| Formula | Space group | Case | Method | Remark | Result |
|---|---|---|---|---|---|
| TiPbSe2Te2 | - | sheet | r²SCAN | - | mean nearest-neighbor separation 2.676 Å; thickness between the outermost atoms 3.466 Å; lattice parameter along the a axis 3.650 Å; b lattice parameter 7.254 Å; average Pb-site bond length (6 nearest neighbors) 3.026 Å |
| ScGaAl2O6 | R3 | +3.6% biaxial strain in the (10-10) plane, other dimensions held | LDA | - | mean nearest-neighbor separation 1.922 Å; minimum first-shell distance around Sc 2.032 Å; maximum distance from Sc to its first-shell neighbors 2.245 Å |
| BaHg$_{10}$Sr | P6/mmm | with the lattice vectors of BaSrAu$_{10}$ | PBEsol | - | mean nearest-neighbor separation 2.881 Å; average distance from the Hg site to its first coordination shell 2.813 Å |
| Ge$_2$NiTi | Pmn2$_1$ | uniaxial ε_[100] = -2.25%, ε$_⊥$ = 0 | PBEsol | - | mean nearest-neighbor separation 2.422 Å; minimum first-shell distance around Ti 2.549 Å; maximum distance from Ti to its first-shell neighbors 2.623 Å |
| S$_2$Se$_2$SnTi | - | 2D slab | PBEsol | - | mean nearest-neighbor separation 2.493 Å; thickness between the outermost atoms 3.022 Å; lattice parameter along the a axis 3.529 Å; b lattice parameter 6.405 Å; average Ti-site bond length (6 nearest neighbors) 2.504 Å |
| Zr2NTe | Pmm2 | +3% biaxial strain in the (100) plane, other dimensions held | PBE | - | mean nearest-neighbor separation 2.557 Å; minimum first-shell distance around Zr 2.371 Å; maximum distance from Zr to its first-shell neighbors 2.522 Å |
| GeMoS$_2$Se$_2$ | Cm | with the lattice vectors of SnMoS$_2$Se$_2$ | rev-vdW-DF2 | - | mean nearest-neighbor separation 2.484 Å; average Ge-site bond length (6 nearest neighbors) 2.737 Å |
| ReSeTe | P-6m2 | on the lattice of WSeTe | rev-vdW-DF2 | - | mean nearest-neighbor separation 2.625 Å; average Re-site bond length (6 nearest neighbors) 2.625 Å |
| ZrSnO4 | - | sheet | LDA | - | mean nearest-neighbor separation 2.085 Å; thickness between the outermost atoms 1.944 Å; lattice parameter along the a axis 3.208 Å; b lattice parameter 5.604 Å; average O-site bond length (3 nearest neighbors) 2.094 Å |
| PdPt | R-3m | with the lattice vectors of PdNi | LDA | - | mean nearest-neighbor separation 2.560 Å; average Pt-site bond length (12 nearest neighbors) 2.593 Å |
| Al$_3$As$_4$In | Amm2 | with the lattice vectors of GaAl$_3$As$_4$ | PBEsol | - | mean nearest-neighbor separation 2.438 Å; average In-site bond length (4 nearest neighbors) 2.551 Å |
| Ga$_3$InP$_3$Sb | Pmm2 | uniaxial ε_[100] = +2.4%, ε$_⊥$ = 0 | PBE | - | mean nearest-neighbor separation 2.463 Å; minimum first-shell distance around P 2.400 Å; maximum distance from P to its first-shell neighbors 2.594 Å |
| chromium orthoniobate | I4$_1$md | with the lattice vectors of VNbO$_4$ | PBE | - | mean nearest-neighbor separation 1.947 Å; average Cr-site bond length (6 nearest neighbors) 2.005 Å |
| RuSi$_2$ | Fm-3m | with the lattice vectors of CoSi$_2$ | PBEsol | - | mean nearest-neighbor separation 2.306 Å; average Ru-site bond length (8 nearest neighbors) 2.306 Å |
| Al$_2$RhRu | P4/mmm | uniaxial ε_[110] = +2%, ε$_⊥$ = 0 | PBE | - | mean nearest-neighbor separation 2.588 Å; minimum first-shell distance around Rh 2.622 Å; maximum distance from Rh to its first-shell neighbors 2.656 Å |
| O$_7$ScSi$_2$Y | C2 | +1% biaxial strain in (001), no Poisson relaxation | PBE | - | mean nearest-neighbor separation 1.749 Å; minimum first-shell distance around Sc 2.145 Å; maximum distance from Sc to its first-shell neighbors 2.173 Å |
| AgAuCuSn | P3m1 | -3% biaxial strain in (0001), no Poisson relaxation | r²SCAN | - | mean nearest-neighbor separation 2.561 Å; minimum first-shell distance around Ag 2.590 Å; maximum distance from Ag to its first-shell neighbors 2.785 Å |
| GeNi$_4$Si$_3$ | R3 | -2.25% biaxial strain in (10-10), no Poisson relaxation | PBE | - | mean nearest-neighbor separation 2.356 Å; minimum first-shell distance around Ni 2.331 Å; maximum distance from Ni to its first-shell neighbors 2.851 Å |
| N$_2$NbTi | P4/mmm | uniaxial ε_[100] = +2%, ε$_⊥$ = 0 | PBE | - | mean nearest-neighbor separation 2.162 Å; minimum first-shell distance around Nb 2.162 Å; maximum distance from Nb to its first-shell neighbors 2.198 Å |
| Au3Bi3In2Sn | P3m1 | +3% biaxial strain in the (0001) plane, other dimensions held | PBE | - | mean nearest-neighbor separation 2.983 Å; minimum first-shell distance around Au 2.851 Å; maximum distance from Au to its first-shell neighbors 3.251 Å |
| MgP$_2$S$_6$Sn | - | 2D slab, in-plane strain: +0.8%, biaxial | r²SCAN | - | mean nearest-neighbor separation 2.186 Å; thickness between the outermost atoms 3.335 Å; minimum first-shell distance around S 2.032 Å; maximum distance from S to its first-shell neighbors 2.032 Å |
| Au$_2$O$_4$SnZn | P-3m1 | - | LDA | doubtful | mean nearest-neighbor separation 2.042 Å; c-axis length 12.40 Å |
| NbO2 | - | sheet | PBE | - | mean nearest-neighbor separation 2.082 Å; thickness between the outermost atoms 2.355 Å; lattice parameter along the a axis 2.975 Å; average O-site bond length (3 nearest neighbors) 2.082 Å |
| Mg$_2$O$_3$Zn | Immm | -2.4% biaxial strain in (010), no Poisson relaxation | PBEsol | - | mean nearest-neighbor separation 2.057 Å; minimum first-shell distance around Zn 2.092 Å; maximum distance from Zn to its first-shell neighbors 2.114 Å |